Relaxed structures from a DFT study of Pd on Si's site at the 90° Shockley partial in Si (Fd-3m)

They can include metastable forms and reference structures, such as a clean host or a free molecule. Learned potentials proposed many of the starting structures, and made any amorphous part.

The defect in the dipole's cell (PdSi575), relaxed in r2SCAN:
576
Lattice="18.8433 -18.9121 -0.0004 21.0148 18.9121 -0.0003 0 0 15.3992" pbc="T T T"
Si 16.458 -12.987 0.046
Si 23.085 -12.988 0.048
Si 18.673 -12.199 0.041
Si 25.257 -12.151 0.041
Si 11.931 -9.847 0.029
Si 18.64 -9.839 0
Si 14.17 -9.045 -0.001
Si 9.704 -5.787 0.047
Si 30.734 3.383 0.045
Si 30.724 5.797 0.033
Si 32.953 6.667 0.043
Si 26.26 9.043 0.001
Si 21.787 9.848 -0.002
Si 28.495 9.854 0.03
Si 15.164 12.176 0.04
Si 21.753 12.209 0.039
Si 17.339 13.004 0.043
Si 23.969 12.995 0.048
Si 21.008 -16.151 0.102
Si 16.559 -15.347 0.086
Si 7.474 -6.657 0.051
Si 9.694 -3.37 0.069
Si 31.809 -2.904 0.101
Si 5.065 -2.749 0.109
Si 35.363 2.76 0.095
Si 8.648 2.9 0.131
Si 4.341 3.57 0.104
Si 17.238 15.356 0.097
Si 23.869 15.356 0.092
Si 19.416 16.162 0.1
Si 37.943 -0.392 0.186
Si 2.479 0.403 0.192
Si 35.684 0.403 0.241
Si 4.737 -0.393 0.261
Si 31.481 -0.609 0.395
Si 9.089 0.621 0.535
Si 29.3 -0.438 1.256
Si 11.36 0.632 1.426
Si 15.748 -0.392 1.694
Si 13.148 -3.471 1.826
Si 19.905 -3.54 1.836
Si 26.45 -3.53 1.832
Si 15.449 -2.738 1.823
Si 22.145 -2.739 1.834
Si 22.489 -0.397 1.796
Si 18.014 0.396 1.759
Si 24.804 0.376 1.787
Si 18.291 2.745 1.819
Si 25.002 2.729 1.835
Si 11.776 2.914 1.787
Si 27.302 3.43 1.821
Si 20.53 3.546 1.832
Si 13.99 3.603 1.805
Si 14.051 5.943 1.845
Si 15.294 -9.838 1.929
Si 21.951 -9.837 1.922
Si 28.517 -9.79 1.871
Si 17.525 -9.053 1.919
Si 24.148 -9.022 1.914
Si 30.722 -6.757 1.865
Si 17.559 -6.689 1.879
Si 24.173 -6.673 1.878
Si 13.084 -5.852 1.88
Si 19.793 -5.9 1.874
Si 26.38 -5.882 1.859
Si 28.636 -2.702 1.88
Si 27.357 5.831 1.88
Si 20.634 5.906 1.869
Si 16.259 6.707 1.867
Si 22.869 6.693 1.878
Si 9.685 6.805 1.864
Si 16.279 9.051 1.908
Si 22.9 9.057 1.917
Si 11.895 9.833 1.868
Si 25.133 9.839 1.927
Si 18.476 9.854 1.917
Si 17.695 -16.141 2.021
Si 19.893 -15.347 2.019
Si 13.093 -13.018 1.974
Si 19.788 -12.99 1.972
Si 15.319 -12.209 1.964
Si 21.987 -12.193 1.966
Si 10.815 -9.026 1.956
Si 10.826 -6.621 1.96
Si 32.908 -5.969 1.971
Si 6.317 -5.889 1.981
Si 32.846 -3.637 2.045
Si 6.244 -3.515 2.021
Si 34.981 -2.755 2.033
Si 8.464 -2.648 2.031
Si 31.96 2.658 2.004
Si 5.439 2.77 2.039
Si 34.181 3.521 2.004
Si 7.567 3.663 2.043
Si 7.508 5.995 1.971
Si 29.604 6.623 1.952
Si 29.611 9.029 1.954
Si 18.439 12.209 1.961
Si 25.107 12.212 1.966
Si 20.637 13.002 1.969
Si 20.532 15.358 2.017
Si 22.729 16.151 2.024
Si 1.407 -0.4 2.11
Si 39.013 0.41 2.106
Si 34.616 -0.409 2.195
Si 5.804 0.422 2.21
Si 32.327 0.32 2.349
Si 8.085 -0.31 2.394
Pd 28.043 0.152 3.176
Si 12.376 -0.302 3.421
Si 14.67 0.41 3.593
Si 12.024 -2.644 3.743
Si 19.092 -0.4 3.688
Si 21.353 0.403 3.694
Si 28.457 2.505 3.683
Si 14.999 2.754 3.721
Si 17.223 3.541 3.746
Si 10.774 3.762 3.737
Si 18.633 -9.847 3.85
Si 25.224 -9.821 3.842
Si 20.847 -9.057 3.843
Si 14.168 -9.048 3.849
Si 27.419 -9.042 3.797
Si 14.197 -6.666 3.81
Si 20.872 -6.703 3.804
Si 27.416 -6.721 3.783
Si 29.625 -6.022 3.778
Si 16.451 -5.9 3.799
Si 23.083 -5.908 3.8
Si 29.622 -3.71 3.759
Si 23.174 -3.562 3.769
Si 16.551 -3.537 3.754
Si 18.814 -2.751 3.755
Si 25.383 -2.777 3.762
Si 25.809 -0.466 3.772
Si 21.619 2.755 3.751
Si 23.884 3.535 3.755
Si 17.325 5.898 3.786
Si 23.977 5.899 3.796
Si 10.779 6.068 3.776
Si 19.541 6.698 3.797
Si 26.234 6.656 3.8
Si 12.995 6.752 3.773
Si 26.26 9.043 3.845
Si 12.995 9.075 3.792
Si 19.571 9.057 3.836
Si 15.195 9.841 3.837
Si 21.787 9.848 3.846
Si 16.551 -15.351 3.937
Si 16.453 -12.991 3.896
Si 23.083 -12.991 3.897
Si 18.668 -12.206 3.891
Si 25.255 -12.156 3.89
Si 11.93 -9.85 3.879
Si 7.474 -6.659 3.9
Si 9.704 -5.789 3.896
Si 9.695 -3.371 3.919
Si 35.354 2.758 3.947
Si 30.729 3.372 3.892
Si 30.722 5.791 3.885
Si 32.951 6.663 3.894
Si 28.495 9.852 3.878
Si 15.163 12.174 3.885
Si 21.753 12.208 3.888
Si 17.338 13.003 3.891
Si 23.969 12.995 3.896
Si 17.239 15.355 3.945
Si 23.87 15.356 3.941
Si 19.416 16.162 3.949
Si 21.007 -16.152 3.952
Si 31.746 -2.852 3.973
Si 5.066 -2.749 3.958
Si 37.939 -0.393 4.036
Si 2.479 0.402 4.042
Si 8.648 2.899 3.98
Si 4.34 3.568 3.953
Si 4.737 -0.393 4.111
Si 35.679 0.403 4.096
Si 31.197 -0.578 4.303
Si 9.092 0.621 4.384
Si 28.868 -0.577 5.209
Si 11.362 0.632 5.276
Si 15.746 -0.392 5.543
Si 22.378 -0.396 5.635
Si 18.011 0.395 5.607
Si 24.624 0.387 5.595
Si 11.777 2.914 5.636
Si 27.306 3.41 5.609
Si 28.517 -9.792 5.719
Si 30.727 -6.77 5.709
Si 17.553 -6.694 5.73
Si 24.152 -6.707 5.73
Si 13.083 -5.854 5.73
Si 19.785 -5.905 5.725
Si 26.358 -5.949 5.715
Si 26.406 -3.62 5.681
Si 13.147 -3.472 5.676
Si 19.887 -3.546 5.689
Si 28.601 -2.882 5.662
Si 15.448 -2.738 5.673
Si 22.119 -2.745 5.686
Si 18.289 2.745 5.667
Si 24.985 2.728 5.67
Si 20.527 3.547 5.678
Si 13.991 3.603 5.654
Si 27.35 5.815 5.703
Si 14.051 5.943 5.693
Si 20.633 5.906 5.716
Si 16.259 6.706 5.716
Si 22.868 6.694 5.723
Si 9.685 6.803 5.713
Si 11.898 9.823 5.716
Si 13.089 -13.018 5.825
Si 19.784 -12.997 5.822
Si 15.316 -12.211 5.815
Si 21.981 -12.203 5.816
Si 21.941 -9.85 5.773
Si 15.291 -9.84 5.779
Si 17.522 -9.057 5.77
Si 10.812 -9.029 5.805
Si 24.137 -9.047 5.766
Si 10.825 -6.623 5.809
Si 32.906 -5.967 5.809
Si 6.318 -5.889 5.83
Si 7.508 5.994 5.821
Si 29.596 6.616 5.797
Si 29.608 9.025 5.803
Si 16.279 9.05 5.756
Si 22.899 9.058 5.765
Si 25.132 9.839 5.772
Si 18.476 9.854 5.766
Si 18.439 12.208 5.809
Si 25.107 12.212 5.813
Si 20.637 13.001 5.818
Si 17.692 -16.144 5.87
Si 19.89 -15.352 5.868
Si 32.842 -3.633 5.875
Si 6.245 -3.515 5.87
Si 34.977 -2.758 5.875
Si 8.465 -2.648 5.88
Si 31.95 2.664 5.856
Si 5.439 2.769 5.888
Si 34.175 3.522 5.86
Si 7.568 3.662 5.893
Si 20.532 15.357 5.864
Si 22.73 16.15 5.873
Si 1.408 -0.401 5.959
Si 34.571 -0.418 6.019
Si 39.012 0.408 5.953
Si 5.807 0.422 6.059
Si 8.088 -0.31 6.243
Si 32.262 0.312 6.172
Si 12.376 -0.301 7.272
Si 27.984 0.319 7.259
Si 14.67 0.412 7.445
Si 19.068 -0.399 7.549
Si 25.708 -0.405 7.486
Si 27.423 -6.738 7.64
Si 29.636 -6.044 7.627
Si 16.448 -5.902 7.65
Si 23.09 -5.894 7.649
Si 29.637 -3.737 7.596
Si 16.545 -3.538 7.606
Si 23.187 -3.539 7.613
Si 18.805 -2.751 7.609
Si 25.406 -2.751 7.592
Si 12.024 -2.644 7.593
Si 21.316 0.408 7.56
Si 28.388 2.653 7.574
Si 14.997 2.757 7.572
Si 21.611 2.758 7.601
Si 17.222 3.54 7.595
Si 23.878 3.541 7.596
Si 10.774 3.762 7.587
Si 17.324 5.897 7.636
Si 23.974 5.903 7.643
Si 10.779 6.067 7.627
Si 12.997 6.749 7.624
Si 19.54 6.698 7.646
Si 26.233 6.653 7.636
Si 12.997 9.071 7.643
Si 16.454 -12.991 7.745
Si 23.082 -12.994 7.747
Si 18.669 -12.204 7.74
Si 25.255 -12.16 7.741
Si 11.928 -9.85 7.73
Si 18.634 -9.844 7.7
Si 25.224 -9.828 7.695
Si 20.849 -9.053 7.693
Si 27.422 -9.055 7.652
Si 14.166 -9.049 7.7
Si 7.474 -6.659 7.749
Si 14.194 -6.667 7.66
Si 20.876 -6.695 7.655
Si 9.704 -5.788 7.746
Si 30.722 3.376 7.75
Si 30.716 5.792 7.737
Si 32.946 6.662 7.745
Si 26.259 9.041 7.687
Si 19.57 9.056 7.685
Si 15.195 9.841 7.684
Si 21.786 9.847 7.694
Si 28.494 9.853 7.726
Si 15.162 12.176 7.727
Si 21.753 12.208 7.736
Si 17.338 13.003 7.739
Si 23.969 12.995 7.743
Si 21.007 -16.153 7.801
Si 16.553 -15.351 7.786
Si 9.694 -3.371 7.768
Si 31.768 -2.882 7.819
Si 5.067 -2.75 7.807
Si 35.355 2.758 7.793
Si 8.649 2.899 7.831
Si 4.34 3.566 7.803
Si 17.237 15.355 7.791
Si 23.871 15.355 7.789
Si 19.415 16.161 7.795
Si 37.925 -0.396 7.873
Si 2.484 0.401 7.888
Si 35.656 0.397 7.921
Si 4.74 -0.393 7.958
Si 31.313 -0.602 8.194
Si 9.092 0.62 8.235
Si 29.048 -0.62 9.081
Si 11.363 0.632 9.128
Si 15.74 -0.391 9.399
Si 24.656 0.407 9.431
Si 26.426 -3.589 9.519
Si 13.146 -3.471 9.527
Si 19.894 -3.542 9.538
Si 28.638 -2.893 9.497
Si 15.446 -2.738 9.525
Si 22.128 -2.737 9.533
Si 22.4 -0.387 9.474
Si 18.001 0.398 9.468
Si 18.287 2.747 9.519
Si 24.971 2.752 9.522
Si 11.777 2.915 9.487
Si 20.525 3.55 9.53
Si 27.27 3.49 9.506
Si 13.991 3.606 9.507
Si 14.05 5.948 9.549
Si 15.293 -9.837 9.629
Si 21.945 -9.845 9.622
Si 28.52 -9.798 9.574
Si 17.524 -9.054 9.62
Si 24.141 -9.039 9.614
Si 30.733 -6.777 9.564
Si 17.555 -6.691 9.58
Si 24.161 -6.696 9.576
Si 13.083 -5.852 9.581
Si 19.788 -5.901 9.575
Si 26.366 -5.926 9.556
Si 20.632 5.909 9.567
Si 27.337 5.866 9.569
Si 29.596 6.63 9.649
Si 16.26 6.705 9.566
Si 22.866 6.697 9.574
Si 9.686 6.799 9.566
Si 16.279 9.048 9.603
Si 22.898 9.06 9.615
Si 11.9 9.818 9.569
Si 25.132 9.84 9.619
Si 18.477 9.852 9.616
Si 17.695 -16.142 9.717
Si 19.892 -15.35 9.717
Si 13.092 -13.015 9.674
Si 19.786 -12.994 9.671
Si 15.318 -12.208 9.664
Si 21.983 -12.199 9.666
Si 10.813 -9.024 9.656
Si 10.826 -6.619 9.66
Si 32.915 -5.979 9.662
Si 6.317 -5.888 9.679
Si 32.857 -3.649 9.726
Si 6.243 -3.515 9.72
Si 34.986 -2.758 9.727
Si 8.464 -2.648 9.73
Si 31.96 2.663 9.707
Si 5.439 2.768 9.739
Si 34.182 3.526 9.706
Si 7.567 3.661 9.743
Si 7.508 5.992 9.672
Si 29.609 9.034 9.653
Si 18.439 12.207 9.657
Si 25.106 12.213 9.661
Si 20.638 12.999 9.667
Si 20.533 15.356 9.711
Si 22.731 16.148 9.72
Si 1.409 -0.403 9.8
Si 39.014 0.408 9.787
Si 34.617 -0.411 9.884
Si 5.804 0.421 9.91
Si 32.336 0.323 10.045
Si 8.086 -0.31 10.094
Si 12.377 -0.301 11.125
Si 28.04 0.329 11.066
Si 25.755 -0.394 11.313
Si 14.672 0.411 11.301
Si 29.651 -3.737 11.447
Si 25.424 -2.737 11.434
Si 12.024 -2.643 11.444
Si 19.085 -0.398 11.398
Si 21.34 0.41 11.408
Si 28.4 2.664 11.415
Si 14.999 2.756 11.423
Si 17.224 3.542 11.449
Si 10.774 3.762 11.439
Si 18.639 -9.84 11.549
Si 25.225 -9.823 11.543
Si 14.169 -9.045 11.549
Si 20.853 -9.047 11.542
Si 27.421 -9.046 11.499
Si 14.197 -6.665 11.51
Si 20.883 -6.689 11.503
Si 27.423 -6.726 11.484
Si 29.64 -6.04 11.48
Si 16.451 -5.899 11.5
Si 23.097 -5.885 11.495
Si 16.551 -3.536 11.456
Si 23.202 -3.529 11.458
Si 18.812 -2.749 11.459
Si 21.611 2.761 11.453
Si 23.872 3.549 11.454
Si 17.325 5.899 11.488
Si 23.971 5.911 11.496
Si 10.779 6.068 11.48
Si 19.542 6.697 11.5
Si 26.223 6.683 11.498
Si 12.993 6.759 11.481
Si 12.992 9.084 11.506
Si 19.571 9.056 11.537
Si 26.254 9.06 11.543
Si 15.198 9.834 11.535
Si 21.788 9.846 11.548
Si 16.56 -15.345 11.635
Si 16.459 -12.986 11.595
Si 23.083 -12.992 11.597
Si 18.673 -12.2 11.59
Si 25.255 -12.157 11.591
Si 11.93 -9.846 11.579
Si 7.474 -6.655 11.6
Si 9.704 -5.786 11.597
Si 9.694 -3.37 11.619
Si 35.365 2.763 11.642
Si 30.732 3.386 11.595
Si 30.72 5.801 11.585
Si 32.951 6.667 11.594
Si 28.494 9.858 11.578
Si 15.169 12.164 11.578
Si 21.752 12.207 11.588
Si 17.342 13 11.589
Si 23.969 12.991 11.595
Si 17.246 15.352 11.639
Si 23.869 15.353 11.64
Si 19.422 16.16 11.644
Si 21.007 -16.153 11.65
Si 31.784 -2.888 11.665
Si 5.064 -2.75 11.658
Si 37.961 -0.393 11.721
Si 2.475 0.401 11.737
Si 8.648 2.9 11.681
Si 4.34 3.567 11.652
Si 4.734 -0.394 11.809
Si 35.714 0.409 11.768
Si 31.345 -0.606 12.032
Si 9.089 0.621 12.086
Si 29.073 -0.598 12.899
Si 11.359 0.632 12.978
Si 28.649 -2.864 13.341
Si 15.754 -0.392 13.252
Si 22.434 -0.384 13.322
Si 18.023 0.395 13.323
Si 24.701 0.407 13.277
Si 11.777 2.913 13.337
Si 27.277 3.499 13.345
Si 28.517 -9.787 13.424
Si 17.561 -6.687 13.429
Si 24.166 -6.688 13.424
Si 30.72 -6.738 13.438
Si 13.084 -5.851 13.43
Si 19.794 -5.897 13.424
Si 26.371 -5.914 13.403
Si 26.439 -3.576 13.365
Si 13.149 -3.47 13.377
Si 19.905 -3.538 13.386
Si 15.45 -2.737 13.375
Si 22.143 -2.732 13.381
Si 18.291 2.745 13.372
Si 24.982 2.754 13.37
Si 20.53 3.545 13.387
Si 13.991 3.604 13.356
Si 14.051 5.944 13.397
Si 20.635 5.905 13.421
Si 27.34 5.873 13.414
Si 16.259 6.708 13.418
Si 22.87 6.692 13.432
Si 9.685 6.807 13.416
Si 11.891 9.846 13.433
Si 13.098 -13.008 13.523
Si 19.788 -12.992 13.521
Si 15.324 -12.203 13.514
Si 21.985 -12.196 13.516
Si 15.297 -9.833 13.479
Si 21.948 -9.841 13.472
Si 17.528 -9.05 13.469
Si 10.815 -9.023 13.505
Si 24.144 -9.032 13.463
Si 10.827 -6.618 13.509
Si 32.92 -5.99 13.508
Si 6.317 -5.888 13.531
Si 7.508 5.997 13.523
Si 29.599 6.633 13.499
Si 29.611 9.036 13.503
Si 16.279 9.052 13.459
Si 22.9 9.057 13.469
Si 25.132 9.839 13.479
Si 18.477 9.854 13.467
Si 18.439 12.208 13.511
Si 25.106 12.212 13.517
Si 20.638 13.001 13.519
Si 17.697 -16.141 13.569
Si 19.894 -15.348 13.567
Si 32.872 -3.668 13.567
Si 6.243 -3.515 13.57
Si 34.995 -2.761 13.572
Si 8.463 -2.648 13.58
Si 31.972 2.676 13.551
Si 5.438 2.77 13.588
Si 34.191 3.534 13.555
Si 7.567 3.664 13.593
Si 20.532 15.358 13.566
Si 22.73 16.149 13.574
Si 1.409 -0.402 13.659
Si 34.666 -0.408 13.709
Si 39.015 0.409 13.652
Si 32.414 0.345 13.841
Si 5.802 0.422 13.759
Si 8.083 -0.31 13.943
Si 28.081 0.344 14.877
Si 12.375 -0.302 14.972
Si 14.67 0.41 15.145
Si 25.8 -0.391 15.174
Si 28.404 2.677 15.25
Si 27.422 -6.707 15.338
Si 16.453 -5.899 15.349
Si 23.103 -5.88 15.345
Si 29.626 -3.628 15.34
Si 16.554 -3.535 15.305
Si 23.213 -3.524 15.309
Si 18.818 -2.749 15.307
Si 25.437 -2.728 15.284
Si 12.024 -2.644 15.293
Si 19.113 -0.4 15.255
Si 21.386 0.4 15.272
Si 14.999 2.755 15.272
Si 21.624 2.753 15.307
Si 17.223 3.541 15.298
Si 23.889 3.529 15.315
Si 10.773 3.762 15.287
Si 17.325 5.898 15.338
Si 10.779 6.068 15.327
Si 19.541 6.698 15.349
Si 12.995 6.753 15.325
Si 12.995 9.076 15.348
Si 25.228 -9.815 15.393
Si 20.855 -9.045 15.392
Si 27.423 -9.031 15.351
Si 14.198 -6.664 15.359
Si 20.888 -6.686 15.353
Si 29.619 -5.964 15.355
Si 23.98 5.896 15.352
Si 26.236 6.656 15.359
Si 19.571 9.057 15.387
Si 15.195 9.842 15.389
